First-principles data

crystal & symmetry & case & method & result \\
\hline
rhombohedral PtGe (platinum monogermanide) & R3m & at the lattice parameters of SnGe & DFT (PBEsol) & D(E) averaged from about 0.2 eV below to about 0.2 eV above E$_{F}$ 0.528 states/eV per atom \\
trigonal HfWCN & P3m1 & - & DFT (PBE) & D(E) averaged from about 0.2 eV below to about 0.2 eV above E$_{F}$ 0.380 states/eV per atom; ⟨v$_{F}$⟩ 3.553 10⁵ m/s \\